We ran r2SCAN meta-GGA on regular germanium-germanium bond near the interface of GeO2 on Ge(001) (0.8 Å into the Ge from interface 2, at a site bonded to 3 Ge + 1 O) (remark: one site in one model; shallow levels aren't counted) and found that its single stable charge state over the full range of EF in the Ge gap is 0.00 e. When interstitial H near the HfO2/Ge(001) interface (0.1 Å into the Ge from interface 2, the lower (001) face of Ge against HfO2, bonded to 1 O at charge +1, bonded to 1 O at charge -1) is calculated with HISS (remark: one site in one model; shallow levels aren't counted; includes a wider rearrangement of the stack; its depth differs with its charge), the single stable charge state over the full range of EF in the Ge gap is 1 e.